Simulation summary

Calculations on AlB7N8 (P3m1) (+0.5% biaxial strain in the (0001) plane) with r²SCAN yield a calculated VBM–CBM gap of 3.89 eV.

With M06-SX, we obtain for Pb2AgBr5 (C2/c) a calculated VBM–CBM gap of 3.44 eV.

With DD-RSH-CAM, we obtain for Mn2F3I (Cm) (remark: not the ground state) a calculated VBM–CBM gap of 5.92 eV.

With HSE06, we obtain for AuAs (I4/mmm) (using the AuSb cell parameters) a calculated VBM–CBM gap of 0.00 eV.

With rSCAN, we obtain for WC-type TaC (P-6m2) (+3.38% shear strain between [11-20] and [1-100]) a calculated VBM–CBM gap of 0.00 eV.

With r²SCAN+SOC, we obtain for HfNbN (Pmn21) a calculated VBM–CBM gap of 0.00 eV.

Calculations on NiV5 (Cmmm) (using the V5Pt cell parameters) with HSE06 yield a calculated VBM–CBM gap of 0.00 eV.

With HSE03, we obtain for HfAu4Zn (Cmmm) a calculated VBM–CBM gap of 0.00 eV.

Calculations on ordered BeCd0.5Zn0.5TeSe (Pmm2) with HISS yield a calculated VBM–CBM gap of 2.43 eV.

With HSE06+D3, we obtain for Te2Se (P6_3mc) (under uniaxial strain of +2% in the [1-100] direction) a calculated VBM–CBM gap of 0.71 eV.

With HSE06, we obtain for Ca2SrO3 (P-3m1) a calculated VBM–CBM gap of 4.96 eV.

With HISS, we obtain for V3HfP2 (I4mm) (-0.75% biaxial strain parallel to (110)) a calculated VBM–CBM gap of 0.00 eV.

Calculations on Bi2STeCl2 (P3m1) (under uniaxial strain of -1% in the [0001] direction) with HSE06+D3 yield a calculated VBM–CBM gap of 1.61 eV.

Calculations on ordered Sn0.25Si0.75 (Cm) with PBEsol yield a calculated VBM–CBM gap of 0.24 eV.

Calculations on MgSeO4 (I-4) (-0.75% biaxial strain parallel to (001)) with r²SCAN+D4 yield a calculated VBM–CBM gap of 5.02 eV.

Calculations on ordered Cd0.75Hg0.25S0.5Te0.5 (P3m1) (under uniaxial strain of +1% in the [0001] direction) with r²SCAN+rVV10+SOC yield a calculated VBM–CBM gap of 0.00 eV.

Calculations on Ga5N2As2Sb (R3m) with HSE12s yield a calculated VBM–CBM gap of 0.00 eV.

With HSE06, we obtain for Rh3ScB2 (P6/mmm) (+1.5% shear deformation between [0001] and [1-100]) a calculated VBM–CBM gap of 0.00 eV.

Calculations on Cd2MgS2Se (Imm2) (at 1 GPa) with r²SCAN-L yield a calculated VBM–CBM gap of 1.74 eV.

Calculations on B3P2Sb (P3m1) (+1% (0001) biaxial strain, out-of-plane dimension fixed) with PBE0 yield a calculated VBM–CBM gap of 1.70 eV.

With r²SCAN, we obtain for CuCo3MnZr (R3m) a calculated VBM–CBM gap of 0.00 eV.

Calculations on Lu2NiZn (Amm2) with HISS yield a calculated VBM–CBM gap of 0.00 eV.

Calculations on AgNaF6 (R-3m) (at 1.5 GPa) with M06 yield a calculated VBM–CBM gap of 4.16 eV.

With HSEsol, we obtain for WNiSe4 (P2/c) (remark: doubtful: a missing or small moment may come from starting with too little spin, or none) a calculated VBM–CBM gap of 0.00 eV.

Calculations on Ni2MoTi3 (P4/mmm) with AM05 yield a calculated VBM–CBM gap of 0.00 eV.

With LDA, we obtain for ordered Hf0.5Zr0.5Se0.75S0.5Te0.75 (Pm) a calculated VBM–CBM gap of 0.00 eV.

With GW (G₀W₀@r²SCAN), we obtain for CuScTe2 (P-42_1m) a calculated VBM–CBM gap of 0.98 eV.

Calculations on C6N4 (P2_1/c) (at 2 GPa) with HSE06+D3(BJ) yield a calculated VBM–CBM gap of 2.93 eV.

With TASK, we obtain for Mg2CdZnTe4 (P-4m2) (+3% biaxial strain in the (110) plane, other dimensions held) a calculated VBM–CBM gap of 2.68 eV.

Calculations on Tl2TeCl2Br4 (I4/m) with HSE06 yield a calculated VBM–CBM gap of 2.94 eV.

With r²SCAN, we obtain for Mg2Y2Au2AgZn (P-4m2) (on the lattice of Mg2Sc2Au2AgZn) a calculated VBM–CBM gap of 0.00 eV.

With TPSSh, we obtain for layered LiCoO2 (R-3m) a calculated VBM–CBM gap of 2.89 eV.